Simulation summary

At the PBEsol level, NbMoN (space group P3m1) shows a formation energy per atom of -0.61 eV/atom. According to PBE+U, GdMo2Co10 (space group Immm) has a formation energy per atom of -0.02 eV/atom. At the vdW-DF-cx level, MoPtSe4 (space group P-6m2) shows a formation energy per atom of -0.28 eV/atom. According to PW91, CaMn$_3$V$_4$O$_{12}$ (space group Im$\bar{3}$) (remark: doubtful: it includes the strain energy of another functional's geometry) has a formation energy per atom of -2.19 eV/atom. According to PBE+U, NiSn2O5 (space group Cmcm) has a formation energy per atom of -1.83 eV/atom. At the r2SCAN level, In$_2$Ga$_3$N$_5$ (space group C2) (remark: doubtful: it includes the strain energy of another functional's geometry) shows a formation energy per atom of -0.37 eV/atom. According to LDA, PtBi$_2$ (space group P31m) has a formation energy per atom of -0.23 eV/atom. At the MACE-MPA-0 (machine-learned potential) level, SrBaTi2O6 (space group P4/mmm) shows a formation energy per atom of -3.26 eV/atom. At the PBEsol level, Ba$_3$ZrSn$_2$O$_9$ (space group P$\bar{3}$m1) (remark: doubtful: it includes the strain energy of another functional's geometry) shows a formation energy per atom of -2.69 eV/atom. At the AM05 level, Ca$_2$ScNbO$_6$ (space group P4/mmm) (remark: doubtful: it includes the strain energy of another functional's geometry) shows a formation energy per atom of -3.09 eV/atom. At the PBE level, MoAs (space group P6$_3$/mmc) shows a formation energy per atom of -0.15 eV/atom. According to LDA, Co$_2$RuPd$_2$Si$_5$ (space group P4mm) (remark: doubtful: it includes the strain energy of another functional's geometry) has a formation energy per atom of -0.48 eV/atom. At the PET-OMat-S (machine-learned potential) level, NbAl$_2$ (space group P6$_2$22) shows a formation energy per atom of -0.15 eV/atom. According to LDA, Sn4S3Se5 (space group P3m1) has a formation energy per atom of -0.26 eV/atom. At the PBE+D3(BJ) level, W$_2$Nb$_2$Se$_7$Te (space group P3m1) shows a formation energy per atom of -0.64 eV/atom. At the SevenNet-0 (machine-learned potential) level, RuNi3Si4 (space group Pm) shows a formation energy per atom of -0.56 eV/atom. At the PBEsol level, MgLaNi$_2$S$_6$ (space group Fm$\bar{3}$m) shows a formation energy per atom of -0.63 eV/atom. At the r2SCAN level, Ba$_2$FeNbO$_6$ (space group P4/mmm) (remark: doubtful: it includes the strain energy of another functional's geometry) shows a formation energy per atom of -2.79 eV/atom. At the LDA level, In2Sb2SeTe5 (space group Pm) (remark: doubtful: it includes the strain energy of another functional's geometry) shows a formation energy per atom of -0.23 eV/atom. At the PET-OMat-S (machine-learned potential) level, AgCo$_3$ (space group Pmmm) shows a formation energy per atom of 0.26 eV/atom. According to WC, ScCu$_2$InO$_4$ (space group C2/m) (remark: doubtful: it includes the strain energy of another functional's geometry) has a formation energy per atom of -1.76 eV/atom. At the MACE-MPA-0 (machine-learned potential) level, AgCu4In (space group P-6m2) shows a formation energy per atom of 0.12 eV/atom. According to r2SCAN, Li2Sn5 (space group P4/mbm) has a formation energy per atom of -0.17 eV/atom. According to rSCAN, Laves phase CsBi2 (space group Fd-3m) (remark: doubtful: it includes the strain energy of another functional's geometry) has a formation energy per atom of -0.32 eV/atom.